Simulation summary

Compound  Symmetry  Case  Method  Remark  Result
Ag2CuPTe4  I-4  holes  r2SCAN + SOC  The undoped crystal's own electrons and holes change the coefficient by 10 μV/K or more up to 10¹⁹ per cm³ at 300 K, up to 10²⁰ at 600 K and up to 10²⁰ at 900 K, and the second set's often at heavier doping and lower temperature too. Those values hang on the overlap, and on giving electrons and holes the same relaxation time. r2SCAN can close a real gap. HSE06 gives these bands a gap of 0.37 eV  600 K Seebeck coefficient when doped to 1e+18 carriers per cubic centimeter 14 μV/K; 600 K Seebeck coefficient when doped to 1e+19 carriers per cubic centimeter 31 μV/K; 600 K Seebeck coefficient when doped to 1e+20 carriers per cubic centimeter 117 μV/K; 600 K Seebeck coefficient when doped to 1e+21 carriers per cubic centimeter 75 μV/K
2H-BaNiO3  P63/mmc  -  r2SCAN+U  -  Fröhlich coupling constant α for holes 7.00; mean longitudinal optical phonon energy 26 meV
DyTlSe2  R-3m, rhombohedral  -  r2SCAN + SOC  -  thermoelectric power of the undoped crystal at 900 K 381 μV/K
Gd4B4O11F2  C2/c, monoclinic  at a temperature of 600 K  r²SCAN  -  cubic anharmonic force as a percentage of the harmonic force at classical thermal displacements 17; percent 4-phonon contribution to τ⁻¹ of heat-carrying phonons 16; percentage contribution of tunneling to thermal conductivity 52
InTaP2O8  C2/m, monoclinic  -  r²SCAN  has imaginary modes  frequency of the most unstable phonon mode -54 1/cm; highest phonon frequency ω_max 1277 1/cm
BeCdO2  I-42d, tetragonal  -  r²SCAN  -  Be–O nearest-neighbor distance 1.66 Å; Cd–O nearest-neighbor distance 2.22 Å
Zr2SrF11  Ibam, orthorhombic  -  r²SCAN  has imaginary modes; without LO-TO splitting  highest phonon wavenumber at q = 0 (without LO–TO splitting) 598 1/cm
MgGeN2  I-42d, tetragonal  -  r²SCAN  -  wavenumber ν̃ of the most intense IR line 604 1/cm; IIR of the strongest band 1658 km/mol; total infrared intensity 3605 km/mol; largest ωLO among the polar modes 818 1/cm
SnCs2F6  P-3m1, trigonal  -  r²SCAN  -  relative change in cell parameter a (%) for a relative volume change of 1% 0.24; percent c-axis strain at 1% volumetric strain 0.51
TlNdSe2  R-3m  -  r2SCAN + SOC  -  Seebeck coefficient S (undoped, DOS scattering, 900 K) 734 μV/K
CeY4N5  I4/m  -  r²SCAN  -  per-axis rms displacement of Ce atoms from equilibrium at 0 K 0.030 Å; per-axis rms displacement of Y atoms from equilibrium at 0 K 0.034 Å; per-axis rms displacement of N atoms from equilibrium at 0 K 0.058 Å
GdNaCl4  P-1, triclinic  -  r2SCAN+rVV10  -  average on-site force constant of Na 27 N/m; average on-site force constant of Gd 155 N/m; average on-site force constant of Cl 66 N/m
AgYP2S6  P-31c, trigonal  positive charge carriers (holes)  r2SCAN + SOC  -  900 K Seebeck coefficient when doped to 1e+18 carriers per cubic centimeter 819 μV/K; 900 K Seebeck coefficient when doped to 1e+19 carriers per cubic centimeter 620 μV/K; 900 K Seebeck coefficient when doped to 1e+20 carriers per cubic centimeter 422 μV/K; 900 K Seebeck coefficient when doped to 1e+21 carriers per cubic centimeter 225 μV/K
YWB4  Pbam  at 600 K  r²SCAN  -  cubic anharmonic force as a percentage of the harmonic force at classical thermal displacements 16; percent 4-phonon contribution to τ⁻¹ of heat-carrying phonons 3; percentage contribution of tunneling to thermal conductivity 2
double perovskite SnMgLa2O6  -  -  r²SCAN  -  αe 2.35; polaron binding energy for electrons 152 meV; polaronic electron mass 1.1 m0; Fröhlich coupling constant α for holes 3.55; hole polaron stabilization energy 233 meV; m* (hole polaron) 3.4 m0
SrBiBS4  C2/m  holes  HSE06 + SOC  -  300 K Seebeck coefficient when doped to 1e+18 carriers per cubic centimeter 484 μV/K; 300 K Seebeck coefficient when doped to 1e+19 carriers per cubic centimeter 289 μV/K; 300 K Seebeck coefficient when doped to 1e+20 carriers per cubic centimeter 121 μV/K; 300 K Seebeck coefficient when doped to 1e+21 carriers per cubic centimeter 39 μV/K